Calculated properties

orthorhombic ZrTiO4(100) surface [Pmma], 3.9 Å thick by r2SCAN+D3(BJ) => E_surf 0.93 J m⁻²
monoclinic HfTiGeSi3(100) surface [C2], 8.6 Å thick by DFT (PBE) (remark: doubtful: it includes the strain energy of another functional's geometry) => E_surf 1.65 J m⁻²